stibioclaudetite (SbAsO$_{3}$) (space group P2$_{1}$/c, no. 14)
functional: r²SCAN+rVV10
rms displacement at 298 K (Sb, a): 0.103 Å
rms displacement at 298 K (Sb, b): 0.119 Å
rms displacement at 298 K (Sb, c): 0.108 Å
rms displacement at 298 K (As, a): 0.103 Å
rms displacement at 298 K (As, b): 0.106 Å
rms displacement at 298 K (As, c): 0.098 Å

K$_{2}$SO$_{3}$ (space group P$\bar{3}$m1, no. 164)
functional: DFT-r2SCAN
highest polar longitudinal frequency: 1024 cm-1

Sm$_{3}$AgSiS$_{7}$ (space group P6$_{3}$, no. 173)
functional: DFT-r2SCAN
volume: 21.5 Å³/atom

BaGeB$_{2}$S$_{6}$ (space group P1, no. 1), electron transport
functional: r²SCAN + spin-orbit coupling
Seebeck coefficient at 300 K (doping 1e+18 per cm³): -626 μV/K
Seebeck coefficient at 300 K (doping 1e+19 per cm³): -428 μV/K
Seebeck coefficient at 300 K (doping 1e+20 per cm³): -235 μV/K
Seebeck coefficient at 300 K (doping 1e+21 per cm³): -79 μV/K